First-principles data

Crystal, Space group, Functional, Density of states within about 0.2 eV of the Fermi level [states/eV per atom]
Ba₂N₂Br, C2/c, N12, 0.486